{"formula": "P-decorated Σ5 (310)[001] symmetric tilt GB in face-centred cubic Cu", "case": "taking the place of copper atoms, 2.47 solute atoms per square nanometre", "xc": "PBEsol + Landauer transport", "remark": "the same calculation in r2SCAN missed its lab check on pure metals' clean boundaries; may not be converged", "RA_doped − RA_clean [fΩ m²]": 0.176, "area-normalized resistance [fΩ m²]": 0.327, "mean electron reflectivity [%]": 27.3, "Landauer conductance per unit area [×10¹⁵ S/m²]": 0.8336}
{"formula": "Si substituting for Co at the Σ5 (310)[001] symmetric tilt grain boundary in fluorite CoSi2", "case": "1.12 solute atoms per nm²", "xc": "PBEsol + Landauer transport", "remark": "the same calculation in r2SCAN missed its lab check on pure metals' clean boundaries; a lower structure may exist; may not be converged", "RA_doped − RA_clean [fΩ m²]": 0.31, "area-normalized resistance [fΩ m²]": 2.54, "mean electron reflectivity [%]": 67.3, "Landauer conductance per unit area [×10¹⁵ S/m²]": 0.2647}
{"formula": "O-decorated Σ5 (210)[001] symmetric tilt GB in face-centred cubic Rh", "case": "interstitial impurity, 3.1 impurity atoms per nm²", "xc": "r²SCAN + Landauer transport", "remark": "this method missed its lab check on pure metals' clean boundaries; may not be converged", "RA_doped − RA_clean [fΩ m²]": 0.111, "area-normalized resistance [fΩ m²]": 0.420, "mean electron reflectivity [%]": 49.7, "Landauer conductance per unit area [×10¹⁵ S/m²]": 1.183}
{"formula": "Si at the (10-13)[1-210] symmetric tilt boundary in hexagonal close-packed Ru", "case": "taking the place of ruthenium atoms, 2.25 solute atoms per square nanometre", "xc": "PBEsol + Landauer transport", "remark": "the same calculation in r2SCAN missed its lab check on pure metals' clean boundaries; may not be converged", "RA_doped − RA_clean [fΩ m²]": 0.147, "area-normalized resistance [fΩ m²]": 0.467, "mean electron reflectivity [%]": 45.0, "Landauer conductance per unit area [×10¹⁵ S/m²]": 0.9618}
{"formula": "S at the Σ11 (113)[1-10] STGB in fcc Ir", "case": "taking the place of iridium atoms, 1.17 solute atoms per square nanometre", "xc": "PBEsol + Landauer transport", "remark": "the same calculation in r2SCAN missed its lab check on pure metals' clean boundaries; may not be converged", "RA_doped − RA_clean [fΩ m²]": 0.058, "area-normalized resistance [fΩ m²]": 0.336, "mean electron reflectivity [%]": 40.8, "Landauer conductance per unit area [×10¹⁵ S/m²]": 1.214}
{"formula": "interstitial N at the Σ3 (111)[1-10] symmetric tilt grain boundary in CsCl-type RuAl", "case": "6.49 solute atoms per nm²", "xc": "PBEsol + Landauer transport", "remark": "the same calculation in r2SCAN missed its lab check on pure metals' clean boundaries; the solute hardly binds there; the solute's site lies off the boundary plane; the functionals differ widely on the added resistance; may not be converged", "RA_doped − RA_clean [fΩ m²]": 0.090, "area-normalized resistance [fΩ m²]": 1.58, "mean electron reflectivity [%]": 68.7, "Landauer conductance per unit area [×10¹⁵ S/m²]": 0.4338}
{"formula": "(110) twin boundary in MnP-type NiSi with interstitial boron", "case": "solute coverage of 1.47 nm⁻²", "xc": "LAK + Landauer transport", "remark": "the same calculation in r2SCAN missed its lab check on pure metals' clean boundaries; may not be converged", "RA_doped − RA_clean [fΩ m²]": 0.050, "area-normalized resistance [fΩ m²]": 1.24, "mean electron reflectivity [%]": 42.6, "Landauer conductance per unit area [×10¹⁵ S/m²]": 0.3441}
{"formula": "Al occupying Ni sites at a symmetric tilt boundary in CsCl-type NiAl (Σ = 5, boundary plane (310), tilt axis [001])", "case": "solute coverage of 3.86 nm⁻²", "xc": "PBEsol + Landauer transport", "remark": "the same calculation in r2SCAN missed its lab check on pure metals' clean boundaries; the solute changed the boundary's structure; may not be converged", "RA_doped − RA_clean [fΩ m²]": 0.244, "area-normalized resistance [fΩ m²]": 0.800, "mean electron reflectivity [%]": 44.6, "Landauer conductance per unit area [×10¹⁵ S/m²]": 0.5573}
{"formula": "O solute in an interstitial site of the asymmetric Σ17 (61.9°) (1 -5 5)/(-7 -1 1) grain boundary of bcc Mo", "case": "site no. 57 of 60 in order of increasing energy from a machine-learning potential, 0.71 solutes per nm²", "xc": "r²SCAN + Landauer transport", "remark": "this method missed its lab check on pure metals' clean boundaries", "RA_doped − RA_clean [fΩ m²]": 0.038, "area-normalized resistance [fΩ m²]": 0.990, "mean electron reflectance with the (1 -5 5) grain as the incident side [%]": 53.1, "mean electron reflectance with the (-7 -1 1) grain as the incident side [%]": 55.6, "Landauer conductance per unit area [×10¹⁵ S/m²]": 0.5490}
{"formula": "H at the asymmetric 31° grain boundary (-5 -3 4)/(-3 2 1) in θ-CuAl2", "case": "lowest arrangement found, 3.63 solute atoms per nm²", "xc": "LAK + Landauer transport", "remark": "the same calculation in r2SCAN missed its lab check on pure metals' clean boundaries", "RA_doped − RA_clean [fΩ m²]": 0.193, "area-normalized resistance [fΩ m²]": 1.23, "mean electron reflectance with the (-5 -3 4) grain as the incident side [%]": 54.0, "mean electron reflectance with the (-3 2 1) grain as the incident side [%]": 52.6, "Landauer conductance per unit area [×10¹⁵ S/m²]": 0.4341}
{"formula": "Ti on Si sites of the (011) twin boundary in the C54 polymorph of TiSi₂", "case": "0.88 solute atoms per nm², axes named a < b < c", "xc": "PBEsol + Landauer transport", "remark": "the same calculation in r2SCAN missed its lab check on pure metals' clean boundaries; may not be converged", "RA_doped − RA_clean [fΩ m²]": 0.266, "area-normalized resistance [fΩ m²]": 1.05, "mean electron reflectivity [%]": 39.1, "Landauer conductance per unit area [×10¹⁵ S/m²]": 0.3725}
{"formula": "Al substituting for Sc at the Σ3 (112)[1-10] symmetric tilt grain boundary in L12 Al3Sc", "case": "solute coverage of 1.22 nm⁻²", "xc": "LAK + Landauer transport", "remark": "the same calculation in r2SCAN missed its lab check on pure metals' clean boundaries; may not be converged", "RA_doped − RA_clean [fΩ m²]": 0.030, "area-normalized resistance [fΩ m²]": 1.80, "mean electron reflectivity [%]": 50.3, "Landauer conductance per unit area [×10¹⁵ S/m²]": 0.2792}